Simulation summary

crystal, system, method, remark, "energy change from the stoichiometric interface (relative to O2 and F2 at 0 K, uncorrected) [eV per O replaced]"
"MFM capacitor at V = 0 (film: Pca21 Hf₀.₅Zr₀.₅O₂ (111), both electrodes: Ru (0001))", "6 cation planes thick, ordered alloy, hcp Ru strained to fit the film, abrupt single-domain model, polarization counted from cubic fluorite, with 1/2 O removed and 1/2 F added for each outermost cation at its top interface, polarized toward the top interface", LDA on r²SCAN+rVV10 geometries, not checked against measurements; includes any change in the interface's reconstruction, -0.10